GaTi5 in Cmmm, +2% [001] uniaxial strain
functional: SevenNet-0 (machine-learned potential)
remark: doubtful: it relaxed to a cell whose proportions differ from the given one's by over 8%
energy relative to the unstrained cell: 0.571 meV/atom
uniaxial stress, positive in tension: 0.536 GPa

TaLaBa2Se6 in R-3
functional: r2SCAN+D3(BJ)
energy of formation: -1.8 eV/atom

In2CN2O2 in P63/mmc
functional: HLE16
mean electron mass: 0.54 m_e

Pd3Sr2Ge in R-3m
functional: DFT (PBEsol)
resistivity times mean free path, ρλ (in the basal plane): 21.22 10⁻¹⁶ Ω m²
resistivity times mean free path, ρλ (along c): 9.991 10⁻¹⁶ Ω m²
Poisson's ratio (Hill average): 0.357
longitudinal speed of sound in a polycrystal: 3.976 km/s
transverse speed of sound in a polycrystal: 1.877 km/s
elastic Debye temperature: 232.9 K

KTlF2 in R-3m
functional: hybrid DFT (HSE06)
volume: 21 Å³/atom

Ra2ScBiO6 in Fm-3m
functional: v2-sregTM
remark: doubtful
hole mass (harmonic mean over directions): 1.250 m_e

ZnSr3Ge3Si2 in P-62m
functional: revTPSS
volume: 23 Å³/atom

GeBiSe3 in R-3
functional: HSE06+D3(BJ)
theoretical band gap: 0.7 eV

Zn2CdMgS4 in I-42m, -1.5% [110] uniaxial strain
functional: DFT (PBEsol)
remark: without LO-TO splitting
top optical phonon: 373 cm-1

CuRh2Ge in Fm-3m
functional: DFT-LDA
density of states within about 0.2 eV of the Fermi level: 0.376 states/eV per atom
mean Fermi velocity: 5.327 10⁵ m/s

RhTi2 in I4/mmm, under biaxial strain of -2.4% in the (001) plane
functional: DFT (r2SCAN)
mean Fermi velocity: 4.717 10⁵ m/s
energy relative to the unstrained cell: 16.98 meV/atom
mean in-plane stress, positive in tension: -7.421 GPa

Ga3In3Sb5P in Cm
functional: PET-OMat-S+D3(BJ) (machine-learned potential)
longitudinal speed of sound in a polycrystal: 3.799 km/s
transverse speed of sound in a polycrystal: 2.067 km/s
elastic Debye temperature: 220.4 K

Al2Ni3PdZr2 in P3m1
functional: MACE-MPA-0 (machine-learned potential)
energy of formation: -0.7 eV/atom

Al2Pt2CaMg in P-3m1
functional: DFT (PBEsol)
density of states within about 0.2 eV of the Fermi level: 0.400 states/eV per atom
shear modulus (Hill average): 38.03 GPa
Young's modulus (Hill average): 98.34 GPa
elastic constant C11: 183.8 GPa
elastic constant C12: 82.64 GPa
elastic constant C13: 50.27 GPa

Sb4Se4ICl3 in Cm
functional: r2SCAN+D3(BJ)
mean electron mass: 0.29 m_e

Ta2SiP3 in P-4m2
functional: DFT-LDA
remark: doubtful: it includes the strain energy of another functional's geometry
energy of formation: -0.7 eV/atom

FePtP in P4/nmm
functional: DFT (r2SCAN)
volume: 13 Å³/atom

YAP (yttrium orthoaluminate)
functional: DFT (r2SCAN)
lattice constant a: 5.326 Å
lattice constant b: 7.378 Å
lattice constant c: 5.180 Å
density: 5.348 g/cm³
mean distance to the nearest neighbour: 1.972 Å
shortest distance from Y to its first shell of neighbours: 2.253 Å
experimental value: a = 3.68 Å (perovskite, pseudocubic one-formula cell, on the paper's own axes), density = 5.35 g/cm³ (perovskite, from unit-cell volume)

Ga2ZnSeS3 in Cm
functional: r2SCAN+D4
remark: doubtful
hole mass (harmonic mean over directions): 0.448 m_e

GaAl3P2Sb2 in P-4m2, -1% uniaxial strain along [001]
functional: r2SCAN+D4+SOC
energy relative to the unstrained cell: 0.534 meV/atom
uniaxial stress, positive in tension: -0.691 GPa

Ta4Mo3 in P6/mmm
functional: SevenNet-l3i5 (machine-learned potential)
remark: without LO-TO splitting
top optical phonon: 267 cm-1

Fr2Se3 in Cmc21
functional: r2SCAN+D3(BJ)-ATM+SOC
theoretical band gap: 1.0 eV

Mn2Sr2BaO8 in R3m
functional: r2SCAN+rVV10
volume: 14 Å³/atom

NiNb5 in Cmmm
functional: MS-PBEl
density of states within about 0.2 eV of the Fermi level: 0.974 states/eV per atom